First-principles data

Pb4Mg2Ge2SeS7 (space group Fmm2) by LMBJ (remark: doubtful) → hole mass (harmonic mean over directions) 0.187 m_e